Ga3Al3AsP5 in #1 (at a pressure of 1 GPa) was studied in HSE06@PBE, where its calculated lowest direct bandgap equals 2.294 eV.
the gold scandium iodide AuScI4 in #12 (at a pressure of 3 GPa) was studied in PBE+D3(BJ), where its cell length a equals 13.02 Å, its b equals 4.041 Å, its c-axis length equals 7.084 Å, its mass density equals 6.761 g/cm3 and its average distance from each atom to its closest neighbor equals 2.865 Å.